Within r²SCAN+rVV10//rev-vdW-DF2, CHC(O)O* dissociation to CC(O)O* + H* at the (10-15) surface of ruthenium (remark: not checked against measurements) is found to have a ΔE of reaction with adsorbates at infinite separation of -0.64 eV.
the step in which adsorbed CH<sub>2</sub> and adsorbed O react to give adsorbed CH and adsorbed OH on Mo(321) was studied in r²SCAN+rVV10//rev-vdW-DF2 (remark: not checked against measurements), where its ΔE of reaction with adsorbates at infinite separation equals 0.15 eV.